First-principles data

Within rev-vdW-DF2, the reaction HCOOH* → HCO* + OH* on Rh(111) precovered with 1.9 (MeCp) per nm² (in-plane cell area 1.57 nm²) is found to have a C-O bond length in the transition state (breaking bond) of 1.99 angstrom, a ν‡ (magnitude of the imaginary frequency, fixed slab) of 238 cm-1, a net Bader charge of the adsorbate at the transition state of -0.66 e and a ZPE correction to Ea,fwd of -0.04 eV.
the dissociation of adsorbed CH3OH into adsorbed CH3 and OH on the Al-terminated NiAl(100) surface was studied in rev-vdW-DF2, where its C-O bond length in the transition state (breaking bond) equals 2.12 angstrom, its ν‡ (magnitude of the imaginary frequency, fixed slab) equals 335 cm-1, its net Bader charge of the adsorbate at the transition state equals -0.62 e and its ZPE correction to Ea,fwd equals -0.17 eV.